Calculated properties

PBEsol run on Ruddlesden-Popper Sr3Ti2O7 with 1 Sr replaced by Ba per 2 formula units, stress-free, space group Cmmm (remark: not checked against measurements) finished: calculated band-gap energy = 1.89 eV
r2SCAN+rVV10 run on the 180° domain wall on (10-10) in wurtzite CdS, the zigzag inversion boundary IDB*, at -3% biaxial strain across the polar axis (remark: not checked against measurements; small changes of the gap are unreliable) finished: calculated band-gap energy (of a single domain, on the supercell's k-mesh) = 1.51 eV, calculated band-gap energy (with the walls, on the supercell's k-mesh) = 1.54 eV, upward shift of the valence band top from its single-domain position = 0.02 eV, conduction band minimum relative to that of a single domain = 0.05 eV
LDA run on superlattice built from repeated rutile TiO2/SnO2 (100) bilayers, 1 and 1 cation planes in turn, stress-free, space group Cmm2 (remark: not checked against measurements) finished: calculated band-gap energy = 1.87 eV
HSE06 on r2SCAN+rVV10 geometries run on Be-doped rock-salt MgO (1 Be replacing Mg in 16 formula units), +1% biaxially strained (111) film, Cm structure (remark: not checked against measurements) finished: calculated band-gap energy = 6.29 eV
HSE06 run on wurtzite GaN with Li on 12.5% of the cation sites and Nb on 12.5% of the cation sites, stress-free, one quasi-random Ga36Li6Nb6N48 cell (remark: this method missed its lab check) finished: calculated band-gap energy (counting any defect levels) = 1.25 eV
HSE06 on r2SCAN+rVV10 geometries run on ZrO2 (polar orthorhombic, No. 29) doped with Al on 6.25% of cation sites and F on 3.12% of anion sites, cell relaxed to zero stress, single Zr30Al2O62F2 SQS, all units switched together through Pbcm, oxygen penetrating the cation planes finished: calculated band-gap energy (at the transition state) = 5.50 eV
HSE06 on r2SCAN+rVV10 geometries run on wurtzite ZnO with Ca on 8.33% of the cation sites, stress-free, one quasi-random Zn44Ca4O48 cell (remark: this method missed its lab check) finished: calculated band-gap energy (counting any defect levels) = 2.79 eV
HSE06 on r2SCAN+rVV10 geometries run on polar orthorhombic (Pca21) ZrO2 with Y on 6.25% of the cation sites, Sc on 6.25% of the cation sites and compensating vacancies on 3.12% of the O sites, stress-free, one quasi-random Zr28Y2Sc2O62 cell, uniform polarization reversal with oxygen crossing the cation planes, through Pbcm (remark: a more distorted form of the stress-free polar phase is lower) finished: calculated band-gap energy (at the transition state) = 4.71 eV
HSE06 on r2SCAN+rVV10 geometries run on zinc blende GaN, σ_ij = 0 for all components (remark: this method missed its lab check) finished: calculated band-gap energy = 3.07 eV
DD-PBE0 on r2SCAN+rVV10 geometries run on oxygen-deficient Al-doped rutile TiO2 (2 Ti-site Al and 1 O vacancy in 16 f.u.), coherent (110) epitaxy on IrO2, most stable of the configurations tested, Cm (remark: not checked against measurements; the rutile cell can't hold a distortion that may lower it; for one orientation of the dopants) finished: calculated band-gap energy = 3.53 eV
HSE06 on r2SCAN+rVV10 geometries run on 5-layer stack of WSe2 in AbA BcB CbC BcB AbA stacking, stacking listed bottom to top, anions in uppercase (remark: not checked against measurements) finished: calculated band-gap energy = 1.62 eV
HSE06 on r2SCAN+rVV10 geometries run on wurtzite GaN with B on 4.17% of the cation sites, (0001) film at 0% biaxial strain, one quasi-random Ga46B2N48 cell (remark: this method missed its lab check) finished: calculated band-gap energy (counting any defect levels) = 3.37 eV
PBEsol run on tetragonal (P42/nmc) HfO2 with Ti on 6.25% of the cation sites, clamped to the polar phase's (111) plane at 0% biaxial strain, in its own lowest orientation, one quasi-random Hf30Ti2O64 cell (remark: not checked against measurements) finished: calculated band-gap energy (counting any defect levels) = 3.44 eV
r2SCAN+rVV10 run on polar orthorhombic ZrO2 (space group 29) with cation-site Tb at 6.25% and compensating O vacancies on 1.56% of the O sublattice, stress-free, Zr30Tb2O63 SQS supercell, one configuration (remark: not checked against measurements; 4f levels left out) finished: calculated band-gap energy (counting any defect levels) = 3.94 eV
HSE06 on r2SCAN+rVV10 geometries run on zinc blende GaN with Mg on 12.5% of the cation sites and Si on 12.5% of the cation sites, stress-free, one quasi-random Ga36Mg6Si6N48 cell (remark: this method missed its lab check) finished: calculated band-gap energy (counting any defect levels) = 3.18 eV
HSE06 on r2SCAN+rVV10 geometries run on tetragonal (P42/nmc) Hf0.5Zr0.5O2 with Zn on 3.12% of the cation sites and compensating vacancies on 1.56% of the O sites, clamped to the polar phase's (111) plane at -2% biaxial strain, in its own lowest orientation, one quasi-random Zr16Hf15ZnO63 cell (remark: not checked against measurements; the tetragonal cell is distorted, and is tetragonal only on average) finished: calculated band-gap energy (counting any defect levels) = 5.56 eV
HSE06 on r2SCAN+rVV10 geometries run on wurtzite GaN with La on 16.7% of the cation sites, (0001) film at +1% biaxial strain, one quasi-random Ga40La8N48 cell, uniform polarization reversal through the layered hexagonal structure finished: calculated band-gap energy (at the transition state) = 2.23 eV
HSE06 on r2SCAN+rVV10 geometries run on wurtzite AlN with Sc on 25% of the cation sites, (0001) film at -3% biaxial strain, one quasi-random Al36Sc12N48 cell, lowest unconstrained path found for polarization reversal in 48 formula units finished: calculated band-gap energy (at the transition state) = 4.74 eV
HSE06 on r2SCAN+rVV10 geometries run on Y-doped wurtzite AlN (25% of cations replaced), dopants in full columns along [0001], zero stress, Al36Y12N48 supercell, lowest-energy unconstrained polarization switching path found for 48 formula units finished: calculated band-gap energy (at the transition state) = 3.86 eV
HSE06 on r2SCAN+rVV10 geometries run on AbA/BcB/CaC/AbA/BcB-stacked 5L WS2, stacking listed bottom to top, anions in uppercase (remark: not checked against measurements) finished: calculated band-gap energy = 1.61 eV
HSE06 on r2SCAN+rVV10 geometries run on rock salt AlN with compensating vacancies on 4.17% of the cation sites and compensating vacancies on 4.17% of the N sites, no applied stress or strain, modeled with an Al46N46 cell (remark: this method missed its lab check) finished: calculated band-gap energy (counting any defect levels) = 2.40 eV
HSE06 run on tetragonal (P42/nmc) HfO2 with Be on 6.25% of the cation sites and compensating vacancies on 3.12% of the O sites, stress-free, one quasi-random Hf30Be2O62 cell (remark: not checked against measurements; the tetragonal cell is distorted, and is tetragonal only on average) finished: calculated band-gap energy (counting any defect levels) = 5.82 eV
LDA run on Ca/Si co-substituted AlN in the layered hexagonal phase, kept flat, with cation-site fractions of 4.17% and 4.17%, respectively, stress-free, Al44Ca2Si2N48 SQS supercell, one configuration (remark: the same calculation in HSE06 missed its lab check) finished: calculated band-gap energy (counting any defect levels) = 3.19 eV
PBEsol run on layered hexagonal (held flat) Al0.75Sc0.25N with La on 16.7% of the cation sites, stress-free, one quasi-random Al28Sc12La8N48 cell (remark: the same calculation in HSE06 missed its lab check) finished: calculated band-gap energy (counting any defect levels) = 1.37 eV
HSE06 on r2SCAN+rVV10 geometries run on polar orthorhombic ZrO2 (space group 29) with cation-site Sm at 12.5% and compensating O vacancies on 3.12% of the O sublattice, stress-free, Zr28Sm4O62 SQS supercell, one configuration (remark: not checked against measurements; a more distorted form of the stress-free polar phase is lower; 4f levels left out) finished: calculated band-gap energy (counting any defect levels) = 5.05 eV
PBEsol run on zinc blende AlN with Be on 8.33% of the cation sites and O on 8.33% of the anion sites, stress-free, one quasi-random Al44Be4N44O4 cell (remark: the same calculation in HSE06 missed its lab check) finished: calculated band-gap energy (counting any defect levels) = 3.04 eV
HSE06 run on Si-alloyed polar Pca2₁ ZrO2 with Si on 3.12% of cation sites, stress-free, Zr31SiO64 SQS supercell, one configuration (remark: not checked against measurements) finished: calculated band-gap energy (counting any defect levels) = 5.57 eV
DD-PBE0 on r2SCAN+rVV10 geometries run on rutile-phase TiO2 with 1 substitutional Zr on the Ti sublattice per 8-formula-unit supercell, coherent (110) epilayer on RuO2 substrate, SG P1 (remark: not checked against measurements; functionals give different space groups; for one orientation of the dopants) finished: calculated band-gap energy = 3.18 eV
HSE06 on r2SCAN+rVV10 geometries run on ZB AlN containing silicon dopants on 12.5% of cation sites and compensating cation vacancies at a site fraction of 4.17%, stress-free, Al40Si6N48 SQS supercell, one configuration (remark: this method missed its lab check) finished: calculated band-gap energy (counting any defect levels) = 3.04 eV
HSE06 on r2SCAN+rVV10 geometries run on monoclinic (P21/c) ZrO2, clamped to the polar phase's (011) plane at -3% biaxial strain, in its own lowest orientation (remark: not checked against measurements) finished: calculated band-gap energy = 5.55 eV
HSE06 on r2SCAN+rVV10 geometries run on Sr-doped Pbcn HfO2 (3.12 cat.% Sr) with compensating O vacancies on 1.56% of O sites, in-plane cell vectors of the polar phase's (001) plane scaled by -2% biaxial strain, own orientation of lowest energy, one special quasi-random Hf31SrO63 cell (remark: not checked against measurements) finished: calculated band-gap energy (counting any defect levels) = 5.33 eV
HSE06 on r2SCAN+rVV10 geometries run on monoclinic P21/c HfO2 doped with 25% Zr on the cation sites, stress-free, Hf24Zr8O64 SQS supercell, one configuration finished: calculated band-gap energy (counting any defect levels) = 5.51 eV